1. Ga3PdRh2Sc3 [P31m], Sc_Rh^× center, 27-atom cell, from the pure elements: HSE (remark: doubtful: it includes the strain energy of another functional's geometry) defect formation enthalpy ΔHf 2.69 eV
2. ZrRu2Sn [P4/mmm], neutral O interstitial, 32-atom cell, from the pure elements: r2SCAN+rVV10 defect formation enthalpy ΔHf -0.89 eV
3. GaZn3Sr [I4mm], V_Zn^× center (5-fold site), 25-atom cell, from the pure elements: HSE (remark: doubtful: it includes the strain energy of another functional's geometry) defect formation enthalpy ΔHf 0.90 eV
4. ordered Mg0.2Zn0.8 [C2/m], Zn_Mg^× center, 30-atom cell, Zn-rich: N12 (remark: doubtful: it includes the strain energy of another functional's geometry) defect formation enthalpy ΔHf 0.20 eV
5. PdBaGeSi2 [I4mm], Pd_Si^× center, 45-atom cell, from the pure elements: LDA (remark: doubtful: it includes the strain energy of another functional's geometry) defect formation enthalpy ΔHf 0.21 eV
6. In2Li2SiS6 [Cc], V_In^× center (site 2 of 2), 44-atom cell, from the pure elements: r2SCAN+D4 (remark: doubtful: it includes the strain energy of another functional's geometry) defect formation enthalpy ΔHf 4.75 eV
7. Al11Hf5 [P4mm], H_i^× center, 32-atom cell, Hf-rich: rev-vdW-DF2 (remark: doubtful: it includes the strain energy of another functional's geometry) defect formation enthalpy ΔHf 0.20 eV
8. In7P2As4Sb [P1], As_P^× center (site 2 of 2), 42-atom cell, from the pure elements: N12 (remark: doubtful: it includes the strain energy of another functional's geometry) defect formation enthalpy ΔHf -0.10 eV
9. Mo3WS7Se [Cm], V_S^× center (site 6 of 7), 24-atom cell, from the pure elements: rev-vdW-DF2 defect formation enthalpy ΔHf 3.43 eV
10. SnNi2Sc5 [Fmmm], V_Sc^× center (3-fold site), 32-atom cell, from the pure elements: GGA-PBEsol defect formation enthalpy ΔHf 2.18 eV
11. AlCuTi2 [Pmmm], V_Cu^× center, 32-atom cell, from the pure elements: WC (remark: doubtful: it includes the strain energy of another functional's geometry) defect formation enthalpy ΔHf 2.14 eV
12. PbCdK2O4 [P2/m], Pb_Cd^× center, 32-atom cell, from the pure elements: MS-B86bl (remark: doubtful: it includes the strain energy of another functional's geometry) defect formation enthalpy ΔHf 0.90 eV
13. Hf4CuZn3 [P4/mmm], neutral Hf-on-Cu antisite, 32-atom cell, from the pure elements: GGA-PBEsol defect formation enthalpy ΔHf 0.98 eV
14. ordered Cd0.8Zn0.2Te [I-4m2], V_Cd^× center (site 2 of 2), 30-atom cell, from the pure elements: GGA-PBEsol defect formation enthalpy ΔHf 2.54 eV
15. W3NbS2Se6 [Imm2], V_Se^× center (site 1 of 3), 24-atom cell, from the pure elements: SevenNet-l3i5 (machine-learned potential) (remark: doubtful: it includes the strain energy of another functional's geometry) defect formation enthalpy ΔHf 2.11 eV
16. IrLi5O4 [C2/m], H_i^× center, 30-atom cell, from the pure elements: GGA-PBEsol defect formation enthalpy ΔHf 0.05 eV
17. Al3CuNi [P3m1], V_Ni^× center, 30-atom cell, from the pure elements: r²SCAN defect formation enthalpy ΔHf 2.29 eV
18. Ti3NbO8 [Pmm2], V_Ti^× center (site 3 of 3), 24-atom cell, from the pure elements: r²SCAN defect formation enthalpy ΔHf 10.88 eV
19. AlV4MgC2 [P-6m2], Vac_Al^× center, 32-atom cell, from the pure elements: optB88-vdW (remark: doubtful: it includes the strain energy of another functional's geometry) defect formation enthalpy ΔHf 2.83 eV
20. GaNbTiC [P-3m1], Nb_Ga^× center, 32-atom cell, from the pure elements: OFR2 (remark: doubtful: it includes the strain energy of another functional's geometry) defect formation enthalpy ΔHf 1.77 eV
21. TaLa6O12 [R-3], H_i^× center, 38-atom cell, from the pure elements: r²SCAN defect formation enthalpy ΔHf -2.23 eV
22. GaHf3C [Cmcm], V_C^× center, 30-atom cell, from the pure elements: HSE (remark: doubtful: it includes the strain energy of another functional's geometry) defect formation enthalpy ΔHf 2.98 eV
23. SrCaO2 [P4/mmm], neutral O vacancy (next to 4 Ca and 2 Sr), 32-atom cell, from the pure elements: HSE (remark: doubtful: it includes the strain energy of another functional's geometry) defect formation enthalpy ΔHf 6.45 eV
24. AgSn2TeSe3 [R-3m], neutral Sn-on-Te antisite, 28-atom cell, from the pure elements: GGA-PBEsol defect formation enthalpy ΔHf 0.66 eV